First-principles data

Formula & Case & Method & Remark & Result \\
\hline
monoclinic HfO₂ & bismuth dopant on a hafnium site (Bi_Hf), N↑ − N↓ equivalent to 1 μB at q = 0 and 0 μB at q = -1 & DD-r2SCAN & one charge is never the lowest (negative U); such barriers missed their lab check, and real ones can be far lower & classical activation energy for electron capture at charge 0, from the CC diagram 2.38 eV \\
wurtzite GaN & lithium–vacancy defect pair (Li_Ga–Vac_N), N↑ − N↓ equivalent to 0 μB at q = +1 and 1 μB at q = 0 & r2SCAN meta-GGA & one charge is never the lowest (negative U); such barriers missed their lab check, and real ones can be far lower & classical activation energy for electron capture at charge +1, from the CC diagram 0.10 eV; Marcus electron-capture barrier, q = +1 0.14 eV; ΔE_b for hole capture, q = 0 (classical, from potential energy curves along the configuration coordinate) 0.00 eV; Marcus barrier for hole capture in charge state 0 0.00 eV \\
β-Si₃N₄ & interstitial nitrogen (Nᵢ), total magnetic moment 0 μB for q = -1 and 1 μB for q = -2, metastable configuration at q = -1 & HISS & one charge is never the lowest (negative U); such barriers missed their lab check, and real ones can be far lower & ΔE_b for hole capture, q = -2 (classical, from potential energy curves along the configuration coordinate) 2.06 eV \\
4H-SiC & carbon–hydrogen defect pair (C_Si–Hᵢ), h configuration on the Si sublattice, M(q = +1) = 0 μ_B, M(q = 0) = 1 μ_B, with the q = +1 state metastable & HSE06 hybrid DFT & such barriers missed their lab check, and real ones can be far lower & classical activation energy for electron capture at charge +1, from the CC diagram 1.73 eV; Marcus electron-capture barrier, q = +1 1.38 eV; ΔE_b for hole capture, q = 0 (classical, from potential energy curves along the configuration coordinate) 0.90 eV; Marcus barrier for hole capture in charge state 0 0.92 eV \\